Within SCAN+rVV10, Sn4Au (space group #88) is found to have a density of electronic states g(E) within roughly 0.2 eV on either side of the Fermi level of 0.478 states/eV per atom.
CrFe4Rh (space group F-43m) was studied in vdW-DF2 (remark: doubtful), where its density of electronic states g(E) within roughly 0.2 eV on either side of the Fermi level equals 0.876 states/eV per atom, its spin polarization near the Fermi level equals 25.53 %, its highest spin moment of any atom equals 1.902 μB, its magneto-crystalline anisotropy energy per atom (positive values indicate an easy axis) equals 0.000 meV per atom, its K_u equals 0.000 MJ/m³ and its element-resolved orbital moment for the most magnetic element equals 0.011 μB.